DFT results

Crystal	Symmetry	System	Method	Computed band gap [eV]
HfSe₂I₂	P1̄, no. 2	-	revM06	3.7
Al₃N₂As	Cmc2₁, no. 36	+0.75% biaxial strain in the (001) plane	LDA	1.8
In3GaTe2S2	F222	at 4.5 GPa	WC	0.0
PbMn₂Cl₆	P3̄1m, no. 162	-	DD-RSH-CAM	5.7
PtPdRu₆Si₄	Pm, no. 6	-	r2SCAN+rVV10	0.0
Rb₄AuI₂Cl	Cmmm, no. 65	-	HSE	3.7
Mg₂MoInO₆	R3, no. 146	+1% biaxial strain in the (0001) plane	LDA	0.0
C26H26Br2N2S3	P-1	-	rVV10	1.0
PdTiNi₂Ge₂	P6̄m2, no. 187	-	rVV10	0.0
LaYSi₂O₇	C2/m, no. 12	C2 order with 67% unlike pairs	GGA-PBEsol	4.7
Ga5AlB2N8	P3m1	at 3 GPa	HSE	4.1
MoMnRuZn	F4̄3m, no. 216	-	GGA-PBEsol	0.0
Ba2MnTeO6	P4/mmm	-	HSE	0.0
K₂PbCd₂Te₄	C2/m, no. 12	+2% uniaxial strain along [100]	HSE	1.7
Cd₅Mg₂Te₇	R3m, no. 160	-2.4% uniaxial strain along [0001]	LDA	0.8
Sc2InGa2N5	C2/m	-	AM05	2.1